Simulation summary

LAK with a full core hole on r2SCAN geometries gives an O atom (neighbours Ga at 1.85 Å (which has 4 O), Ga at 1.86 Å (4 O), In at 2.13 Å (4 O); 2.95 Å from the defect) at an O vacancy (charge 0; the missing O was bonded to 3 In and 1 Ga; nearest metals In at 1.5 Å, In at 2.1 Å, Ga at 2.5 Å, In at 2.8 Å and Ga at 3.5 Å) in InGaZnO4 with an amorphous structure (1 eV smearing, energy calibration from the experimental ZnO peak position) (remark: not checked against measurements; a learned potential made the glass) an O K-edge σ_abs at peak 1 of 4 of 1.08 Mb, an absolute height of the 2nd of 4 peaks in the oxygen K-edge absorption spectrum of 0.99 Mb, an oxygen K-edge X-ray absorption cross section at peak 3 of 4 of 0.53 Mb and a σ_peak (O K-edge, peak 4 of 4) of 0.39 Mb.